Within rev-vdW-DF2//r²SCAN+rVV10, the etch step (*Ge)2(*GeF)GeF + F2(g) → (*Ge)(*GeF)GeF2 + *GeF (F2 breaking the Ge-Ge back bond) on (2×1) Ge(100) with one fluorine atom chemisorbed on each atom of the surface dimers (1.28 nm² cell) (remark: not checked against measurements) is found to have a pre-reaction adsorption energy (negative = favorable) of -0.19 eV and a product energy relative to the separated reactants of -5.49 eV. The etch step (*O)SiF3 + H(g) → *O• + SiHF3(g) (H• breaking the last Si-O back bond, from the Si side; once the site has reacted with 1 HF) on α-quartz SiO2(0001) with 9.7 geminal silanols per nm² (1.44 nm² cell) was studied in rev-vdW-DF2//r²SCAN+rVV10 (remark: not checked against measurements), where its pre-reaction adsorption energy (negative = favorable) equals -0.05 eV, its ΔE_rxn with reactants and products at infinite separation equals 1.71 eV, its energy of reaction from infinitely separated reactants to surface-bound products prior to desorption equals 1.35 eV and its energy required to desorb the volatile reaction product equals 0.36 eV.